Rb2PdI2Br4 (space group #139), electrons / HSE06 with spin–orbit coupling / (PF/τ)_max (300 K, abs(S) ≥ 100 μV/K) 9.2 ×10¹⁰ W/(m K² s)